IrNiAs (P4/nmm) | PBE (remark: doubtful) | DOS within ~0.2 eV of E_F: 0.173 states/eV per atom
IrMn (Pm-3m) | PBEsol | DOS within ~0.2 eV of E_F: 0.833 states/eV per atom | average Fermi velocity: 3.423 10⁵ m/s | near-E_F spin polarization: 78.25 % | maximum site-projected spin moment: 3.230 μ_B | direction-averaged Drude plasma frequency: 5.455 eV | bulk resistivity × MFP, directional mean: 8.056 10⁻¹⁶ Ω m²
TaWS3Se, free-standing 2D crystal, uniaxial strain of -2% in the sheet plane, transverse to the shortest primitive vector | RPBE | DOS within ~0.2 eV of E_F: 0.500 states/eV per atom
Sc3BBi (Pm-3m) | revTPSS | DOS within ~0.2 eV of E_F: 0.523 states/eV per atom
RbBiO3 (Pm-3m), -2.4% axial strain in the [110] direction | PBE | DOS within ~0.2 eV of E_F: 0.396 states/eV per atom
L12 LaSn3 | PBEsol (remark: doubtful) | DOS within ~0.2 eV of E_F: 0.623 states/eV per atom | average Fermi velocity: 5.904 10⁵ m/s
Pd4GeSi (P-6m2), lattice parameters set to Ni4GeSi values | PBE | DOS within ~0.2 eV of E_F: 0.336 states/eV per atom
TiNb2CN2 (P3m1), -1.2% axial strain in the [11-20] direction | r²SCAN | DOS within ~0.2 eV of E_F: 0.432 states/eV per atom | E_strain: 1.455 meV atom⁻¹ | uniaxial stress σ (positive in tension): -4.047 GPa